AM05 run on V2Pd [Fd-3m], neutral vanadium-on-palladium antisite defect, V-rich environment, 24 atoms per supercell (remark: doubtful: it includes the strain energy of another functional's geometry) finished: formation enthalpy = 0.35 eV
r2SCAN run on CsMg3CdAs3 [Pmm2], neutral arsenic-on-magnesium antisite defect (site 1 of 3), 32-atom simulation cell, with respect to the elemental phases finished: formation enthalpy = 2.59 eV
HSE06 run on ordered Mg0.25Zn0.75Se0.25Te0.75 [Cm], neutral missing zinc atom (next to 4 Te), 32-atom simulation cell, with respect to the elemental phases (remark: doubtful: it includes the strain energy of another functional's geometry) finished: formation enthalpy = 3.31 eV
LDA run on CaSb3 [C2/m], neutral Ca vacancy, 32-atom cell, Sb-rich (remark: doubtful: it includes the strain energy of another functional's geometry) finished: formation enthalpy = 1.38 eV
r2SCAN+SOC run on Ti12ZnGa3 [P4/mmm], neutral Ti vacancy (site 2 of 5), 32-atom cell, from the pure elements finished: formation enthalpy = 1.77 eV
r2SCAN+D3(BJ) run on La4SbAs2Te [P2/m], neutral Sb vacancy, 32-atom cell, from the pure elements finished: formation enthalpy = 3.81 eV
r2SCAN run on Ca2IrCuN [P4/mmm], neutral interstitial boron atom, 30-atom simulation cell, with respect to the elemental phases finished: formation enthalpy = 0.68 eV
PET-OMat-S (machine-learned potential) run on Mn2FeSi [I4/mmm], neutral Fe vacancy, 32-atom cell, from the pure elements finished: formation enthalpy = 1.17 eV